Simulation summary

compound & space group & system & method & remark & result \\
\hline
(-111)-oriented monoclinic HfO2 after surface hydroxylation (2.3 × 10¹⁴ terminal and 2.3 × 10¹⁴ bridging OH groups/cm²) & - & surface Hf atom (bonded to 6 O; 1.5 Å below the adsorbate-free surface's top heavy atom) beside the adsorbed product of the step O-H* + (O)2Hf(C5H5)(NMe2)* → (O)3Hf(C5H5)* + HNMe2 (earlier: HfCp(NMe2)3 binds at O-H and loses NMe2 as HNMe2, then the grafted group loses NMe2 as HNMe2 to another O-H), adsorbate coverage of 0.76 per nm² & r2SCAN ΔSCF on r2SCAN+rVV10 geometries & its lab check passed, but had no case like this; its calibration, in a metal, may not carry over; the product may have lower forms; less sure for a transition metal in a compound & Hf 4f7/2 XPS peak position on a binding-energy scale zeroed at the adsorbate-free surface's vacuum level and calibrated with one measured line 21.73 eV \\
Ru & P6_3/mmc & nitrogen interstitial at an ⟨a⟩ edge dislocation with {10-10} glide plane, Burgers vector b = 1/3⟨11-20⟩, dislocation line ∥ [0001], glide plane (1-100), defect spacing along the line 8.5 Å & GGA-PBEsol & - & shortest interatomic distance to N in the bulk crystal 1.99 Å; Lowdin charge of N, bulk -0.60 e \\
α-cristobalite SiO2(101) with single silanols (one OH per surface Si) at 4.9 per nm² & - & reaction O-Si(SiCl3)Cl2* + NH3 → O-Si(SiCl3)Cl(NH2)* + HCl (co-reactant's ligand exchange; following O-H* + Si2Cl6 → O-Si(SiCl3)Cl2* + HCl; the grafted Si is bonded to one O of the surface; SiCl3 = trichlorosilyl), 1.63 nm² slab cell & ωB97M-V//r2SCAN+rVV10 with a CCSD(T) cluster correction & r2SCAN+rVV10 missed its lab check on barriers; the saddle covers only part of the step & surface reaction barrier from the adsorbed reactant, E_act 0.61 eV; TS energy vs. separated reactants -0.20 eV; E_b,rev from an intermediate state 0.52 eV; energetic span of the reaction path, desorption included (largest rise from any state to a later one) 0.96 eV \\
Ag at the Mo/α-Al2O3 coincidence phase boundary, (110) plane of Mo against the Al-terminated (0001) plane of α-Al2O3 & - & 1 solute per 0.77 nm², 11:4 surface unit cell match, twist angle 7.1°, Al2O3 strain 2.4% and -3.9% & r²SCAN & this method missed its lab check; an idealized interface, with no sites tried inside the Al2O3; the cell's two interfaces act on each other across the thin layer & Rice-Wang strengthening energy per solute atom (positive = strengthening, negative = embrittling), solute remaining on the Mo surface -1.38 eV; change in work of separation per unit area (solute on the Mo fracture surface) -0.29 J m⁻² \\
aqueous conversion of [MoO2(C3H3O4)(OH)(H2O)] (distorted octahedral, singlet, ligand bound by 2 carboxyl O, protonated at carboxyl O) to [MoO2(C3H3O4)(OH)(H2O)2] (octahedral, singlet, ligand bound by 1 carboxyl O, protonated at carboxyl O) & - & balanced by liquid water; ligand, in any protonation state: malonate & PBE0-D3(BJ)/SMD//B3LYP-D4 with no outer waters & not checked against measurements & standard ΔG at 25 °C -3.4 kJ mol⁻¹ \\
pyrrole adsorbed on bare C54-TiSi2(001) & - & adsorbed without dissociation, 0.64/nm² & r2SCAN+rVV10 & not checked against measurements; the thin slab distorts; the surface is metastable, as it has a lower form & electronic adsorption energy ΔE_ads, exothermic negative -1.33 eV \\
ZrHfO4 & Pc & point defect Al(Hf), polar orthorhombic phase, Hf and Zr in alternate (001) planes, charge +1, spin 1, about C1 symmetry, nucleus: O with 2 Hf at 2.09 to 2.19 Å, 1 Zr at 2.23 Å and 1 O at 2.26 Å, 4.97 Å from the atom with the most spin & HSE & a lower, rearranged state exists & net p-electron spin within the atom's projector augmented-wave sphere 0.302 electrons \\
HCOOH(a) → HCO(a) + OH(a) on the tungsten (110) surface & - & - & optB88-vdW//rev-vdW-DF2 & the same calculation in rev-vdW-DF2 missed its lab check & forward activation barrier from the adsorbed reactant 0.21 eV; saddle-point energy with respect to the gaseous reactant -1.60 eV \\
Mn at the coincidence interface of Mo(110) with Ti-terminated TiN(111) & - & one solute atom per 0.98 nm², matched at 14:13 surface cells, rotated by 0.8°, TiN strained by 0.2% and -2.7% & RPBE & the same calculation in r2SCAN missed its lab check; an idealized interface, with no sites tried inside the TiN & Rice-Wang strengthening energy per solute atom (positive = strengthening, negative = embrittling), solute remaining on the Mo surface -0.37 eV \\
1L-MoS2 after S → O exchange of 5.7 S per nm² & - & reaction S(surface) + H2O(g) → O(surface) + H2S(g), lateral cell area of 1.40 nm² & RPBE//r2SCAN+rVV10 & not checked against measurements & integral reaction energy at this coverage, averaged from zero coverage 1.02 eV; interval-averaged reaction energy (coverage from 2.9/nm² to the current coverage) 1.09 eV \\
amorphous In-Ga-Zn-O (In:Ga:Zn = 2:3:1) & - & Ga atom (neighbours O at 1.80, 1.87, 1.87 and 1.89 Å; nearest metal Ga at 3.11 Å; 4.17 Å from the defect) at an O vacancy (charge +1; the missing O was bonded to 2 In, 1 Ga and 1 Zn; nearest metals In at 1.9 Å, Zn at 2.2 Å, In at 2.4 Å, Ga at 2.6 Å and Ga at 3.7 Å) & r²SCAN & not checked against measurements; a learned potential made the glass; it may ionize in a larger cell; this method's Ga and In couplings were 30 to 70% too small in two measured radicals; the isotropic part lacks core polarization; this form is never the stable one in HSE06 & isotropic hyperfine parameter for ⁶⁹Ga 89.1 MHz; smallest-magnitude principal value of the ⁶⁹Ga hyperfine tensor 86.1 MHz; ⁶⁹Ga hyperfine principal value (intermediate in magnitude) 86.6 MHz; principal ⁶⁹Ga hyperfine coupling constant of largest magnitude 94.5 MHz \\
InGaZnO4 quenched into the amorphous state at 3 K ps⁻¹ & - & In atom (bonded to 6 O; 3.28 Å from the defect) at interstitial H (charge -1; as H on metal; nearest metals In at 1.9 Å, Zn at 1.9 Å, Zn at 2.5 Å, In at 3.2 Å and In at 3.3 Å) & r²SCAN & such values missed their lab check, which had only other elements; a learned potential made the glass; usually not the lowest form at this charge; includes a lasting rearrangement of the glass & ¹¹⁵In C_Q -315 MHz; η (EFG) 0.28 \\
ligand redistribution MoBr4(g) + SiH2Cl2(g) → MoBr3Cl(g) + SiH2BrCl(g) & - & - & PBE0-D3(BJ)//ωB97X-D3(BJ) & not checked against measurements & ΔH‡(298 K) relative to separated reactants on the triplet surface 68.7 kJ mol⁻¹ \\
the reaction CH3CH(CH3)NC(CH3)(O)NCH(CH3)CH3* → CH3CH(CH3)NC(CH3)(O)NC(CH3)CH3* + H* on Co(0001) & - & - & RPBE//rev-vdW-DF2 & - & forward activation barrier from the adsorbed reactant 0.76 eV \\
amorphous In-Ga-Zn-O (In:Ga:Zn = 1:3:6) & - & O atom (bonded to 1 In, 1 Ga and 1 Zn; 1.61 Å from the defect) at interstitial H (charge +1; as a hydroxyl; nearest metals Ga at 2.4 Å, In at 2.6 Å, In at 2.6 Å, Zn at 2.7 Å and Zn at 2.9 Å) & r²SCAN & such values missed their lab check; a learned potential made the glass & NQCC C_Q for ¹⁷O -4.82 MHz; η (EFG) 0.65 \\
a-Si3N4 with an areal density of 4.3 per nm² for NH2 and 4.3 per nm² for NH & - & reaction Mo(CO)6 → Mo(CO)5* + CO at a full inhibitor layer of pivalic acid (bound by tBuCOOH + NH2* → C5H9O2* + NH3; 3.4 per nm²), 1.16 nm² supercell, gas pressure 10 Pa & transition-state theory on ωB97M-V//r2SCAN+rVV10 & not checked against measurements; from a constrained structure, not a true saddle; its edge-sharing tetrahedra may be unusually reactive; one patch of a glass that a learned potential made; the slab has a lower form; with estimated vibrations & log k (base 10, k in s⁻¹) for the surface reaction from the adsorbed state at 250 °C -45.5 \\
(110) surface of molybdenum with a 2×1 superstructure of oxygen in threefold hollows at half-monolayer coverage & - & surface Mo atom (bonded to H, O and 10 Mo, and to Br of the adsorbate; 1.1 Å below the adsorbate-free surface's top heavy atom) beside reacted HBr (split into Br (on Mo) and H (on Mo)), adsorbate coverage of 0.89 per nm² & r2SCAN ΔSCF on r2SCAN+rVV10 geometries & other products may be lower & Mo 3d5/2 binding energy (referenced to the Fermi level, calibrated to one measured line) 228.25 eV; Mo 3d5/2 BE shift from the substrate signal 0.36 eV; initial-state contribution to the substrate-referenced molybdenum 3d5/2 binding-energy shift 0.51 eV; Mo 3d5/2 core-level shift from the substrate line (final-state part only) -0.15 eV \\
4H-SiC & P6_3mc & point defect Ir(i), most favourable atomic arrangement for each defect charge & HSE & a charge isn't stable at this strain; not checked against measurements & Fermi level above E_V at which the stable charge state changes between +1 and 0, with -2% biaxial strain in the (001) plane 1.909 eV \\
Bi at the Cu/α-Al2O3 coincidence phase boundary, (111) plane of Cu against the Al-terminated (0001) plane of α-Al2O3 & - & 1 solute per 0.72 nm², 13:4 surface unit cell match, twist angle 13.9°, Al2O3 strain -4.2% and -4.2% & GGA-PBEsol & not checked against measurements; an idealized interface, with no sites tried inside the Al2O3; the cell's two interfaces act on each other across the thin layer & E_seg,min (from a bulk Cu substitutional site, negative if bound) -1.49 eV \\
perovskite CaTiO3 with 3 Y for Ca and 3 Al for Ti in 8 formula units & - & one quasi-random cell, stress-free, space group P1, pseudocubic axes a ≤ b ≤ c & GGA-PBEsol & not checked against measurements; the perovskite cell's tilts and polarity may come from its cation order; includes local shifts around the defects & mean polar off-centring of titanium along the a axis 0.002 Å; average polar displacement of Ti along b 0.010 Å; mean Ti polar displacement along the c axis 0.014 Å \\
AlNi & Pm-3m & self-supporting film (orientation (110), thickness 3.04 nm), 15 atomic planes, ordered array of 8.6 H adatoms per nm² on the upper surface & PBEsol on rescaled r2SCAN geometries & not checked against measurements & energy of adsorption per hydrogen atom from 1/2 H2, negative when bound, neglecting zero-point vibrations -0.51 eV \\
lone Cu atom adsorbed on Ir(111) with both in-plane lattice constants expanded by 1.5% & - & - & r2SCAN+rVV10 & the program warned about an electronic state & shortest interatomic distance to Ir at the equilibrium adsorption site (lowest in energy) 2.49 Å; z_ad − z_top(clean) at the lowest-energy site 1.90 Å; Bader charge at the lowest-energy site 0.28 e; Hirshfeld spin moment (absolute value) of the adsorbed atom at its global-minimum adsorption site 0.00 Bohr magnetons; hcp-hollow energy minus fcc-hollow energy 0.020 eV \\
gaseous Ru(OSi(NH2)3)Cp(CO)2 & - & - & ωB97X-D3(BJ) & - & dipole moment μ 3.59 D \\
2H-WSe2 (P63/mmc) substitutionally doped with niobium to 3.2×10²⁰ cm⁻³ (2% of the tungsten sites) & - & periodically doped bulk layered solid, neutral dopants, cell held at the pristine r2SCAN+rVV10 size and shape, no spin-orbit interaction & TASK on r2SCAN+rVV10 geometries & not checked against measurements; the sampled k-points may miss some valleys & valence band maximum relative to the Fermi level 0.186 eV; energy difference between the conduction band edge and the Fermi level (E_c − E_F) 1.551 eV \\
otherwise clean GaAs(111)A-2×2 & - & reaction AsH3(g) + CH3* → AsH2* + CH4(g) (exchange with a surface group; the molecule's H atom bonds to the surface group's C atom, and the rest of the molecule stays on the surface) at a surface Ga atom, with an H-terminated As neighbour, 1.66 nm² supercell & HSE06-D3(BJ)//r2SCAN+rVV10 & not checked against measurements & surface reaction barrier from the adsorbed reactant, E_act 1.02 eV; TS energy vs. separated reactants 0.36 eV; barrier for the back reaction of the adsorbed products 1.62 eV \\
insertion reaction SiCl(CH3)3 + SiH2 → CH3SiH2SiCl(CH3)CH3 in the gas phase & - & - & transition-state theory with Eckart tunneling on ωB97M-V//ωB97X-D3(BJ) & this method missed its lab check on rates; may be far slower at low pressure & log₁₀ of the second-order rate constant (cm³ molecule⁻¹ s⁻¹) in the infinite-pressure limit at 100 °C -19.8; log₁₀ of the second-order rate constant (cm³ molecule⁻¹ s⁻¹) in the infinite-pressure limit at 200 °C -18.6; log₁₀ of the second-order rate constant (cm³ molecule⁻¹ s⁻¹) in the infinite-pressure limit at 300 °C -17.8; log₁₀ of the second-order rate constant (cm³ molecule⁻¹ s⁻¹) in the infinite-pressure limit at 400 °C -17.2 \\
vacant O site in amorphous In–Ga oxide (In:Ga = 2:1) & - & - & HSE & a learned potential made the glass; not checked against measurements; the RPA puts such levels lower in energy; leaves out sites that trap nothing; some of its traps are shallow in r2SCAN, and may ionise in a larger cell & standard deviation of the ε(+2/0) transition level across defect sites 0.32 eV; SD of the (+2/0) CTL over sites, with any downhill hop taken in both charge states 0.28 eV; standard deviation over sites of the +2/0 transition level, both charges at one site 0.35 eV \\
decomposition of chemisorbed or physisorbed CHNH to surface-bound CNH and H on Al/Rh-terminated RhAl(110) & - & - & r2SCAN+rVV10//rev-vdW-DF2 & the same calculation in rev-vdW-DF2 missed its lab check & forward activation barrier from the adsorbed reactant 1.25 eV \\
bare Si(100), with buckled dimers (p(2×2)) & - & N atom (bonded to H and 2 C) of intact adsorbed pyrrole, coverage 0.85 per nm² & r2SCAN+rVV10 & - & nitrogen–hydrogen bond length 1.02 Å; nitrogen–carbon bond length 1.47 Å; vertical distance above the highest heavy atom of the adsorbate-free surface 2.2 Å \\
B_Si defect 3.1 Å beneath the Ni-terminated (100) surface of δ-Ni2Si & - & cell edges b₀ < a₀ < c₀ & r2SCAN+rVV10 on rescaled rev-vdW-DF2 geometries & the same calculation in rev-vdW-DF2 missed its lab check on pure metals; the clean slab may be magnetic & substitution energy of B for Si (B referenced to gas-phase BH3 minus 3/2 H2, Si to solid Si) 0.35 eV \\
Rh & Fm-3m & dissolved Mo & RPBE on r2SCAN geometries & the same calculation in r2SCAN missed its lab check on differences between solutes; this route is in doubt & equilibrium activation energy for diffusion by the vacancy mechanism, relative to its most stable site 3.67 eV \\
a free-standing (100) film of 8 cation layers cut from anatase (I41/amd) TiO2 & - & 2×1 cell, with 2 NH3 taken up on each face per 72 Å² cell & LDA on r2SCAN+rVV10 geometries & not checked against measurements & surface energy (mean of both faces, relative to the crystal and free NH3 at 0 K) 0.46 J m⁻²; energy of adsorption on the initially bare film, per NH3 (negative when energetically favoured) -1.013 eV \\